{"compound": "Co3GaB", "space_group": "Pm-3m", "system": "(100) surface", "method": "r²SCAN", "surface energy σ [J/m^2]": 1.83}
{"compound": "lutetium tritelluride", "space_group": "P2_1/c", "method": "r²SCAN+rVV10", "G [GPa]": 14, "elastic modulus (E) [GPa]": 37}
{"compound": "K5H(CN2)2", "space_group": "P4/ncc", "method": "r²SCAN+rVV10", "formation enthalpy [eV/atom]": -0.58}
{"compound": "Ba2Nb4O6N", "space_group": "I4/mmm", "method": "r²SCAN", "formation enthalpy [eV/atom]": -2.50}
{"compound": "KCa4Hg2TlC16", "space_group": "C2/m", "method": "r²SCAN+rVV10", "G [GPa]": 55, "elastic modulus (E) [GPa]": 136}
{"compound": "CsPdSe", "space_group": "P2_1/c", "method": "r²SCAN", "bulk modulus B [GPa]": 27}
{"compound": "Ca2PN3", "space_group": "Cmce", "method": "a fit to the RPA's screening (on r²SCAN's bands)", "inverse screening length [Å⁻¹]": 1.42}
{"compound": "BaSr2Ti2O7", "space_group": "I4/mmm", "method": "HSE06", "computed min. direct gap [eV]": 3.57, "computed band gap in the presence of spin-orbit coupling [eV]": 3.37}
{"compound": "Zn4PS2Cl", "space_group": "I-42m", "method": "derived from HSE06, and from the study of doping limits (r²SCAN, against HSE06's band edges)", "energy difference between the n-type and p-type doping limits [eV]": 0.47}
{"compound": "KGaTe2", "space_group": "I4/mcm", "method": "r²SCAN", "electronic contribution to the dielectric constant from r2SCAN": 6.88}
{"compound": "Fe2Co5Si", "space_group": "Pbam", "method": "r²SCAN", "maximum on-site magnetic moment [μB]": 2.97, "Js [T]": 1.75, "abs(P(EF)) [%]": 36, "energy by which FM order is favored over the best competing order [meV per magnetic atom]": 115}
{"compound": "KZr8Ga2Si4As2", "space_group": "Cmmm", "method": "r²SCAN", "bulk modulus B [GPa]": 89}